Computed values

At the LDA level, a freestanding sheet of ZrSSe (bilayer, 180° twist, S on top of Zr) (remark: doubtful) shows an electron affinity of 5.57 eV.

According to HSE06@PBE, a freestanding sheet of MoSeTe (bilayer, 180° twist, Te on top of Mo) (remark: doubtful) has an electron affinity of 4.39 eV.